Calculated properties

| formula | method | remark | decadic logarithm of an upper limit on the reaction rate constant in cm³ per molecule per second at 100 °C in the high-pressure limit | decadic logarithm of an upper limit on the reaction rate constant in cm³ per molecule per second at 200 °C in the high-pressure limit | decadic logarithm of an upper limit on the reaction rate constant in cm³ per molecule per second at 300 °C in the high-pressure limit | decadic logarithm of an upper limit on the reaction rate constant in cm³ per molecule per second at 400 °C in the high-pressure limit |
|---|---|---|---|---|---|---|
| gas-phase protolysis ZnCl2 + HN(CH3)2 → Zn(N(CH3)2)Cl + HCl | collision-limit rate theory on ωB97M-V//ωB97X-D3(BJ) | this method missed its lab check on rates; no saddle was found, and the real rate may be far lower | -25.5 | -22.1 | -19.8 | -18.3 |
| gas-phase ligand exchange Al(N(CH3)2)3 + BH3 → AlH(N(CH3)2)2 + BH2N(CH3)2 | collision theory for hard spheres 5 Å across | not checked against measurements; no saddle was found, and the real rate may be far lower; the pair may be trapped as a complex | -9.2 | -9.2 | -9.1 | -9.1 |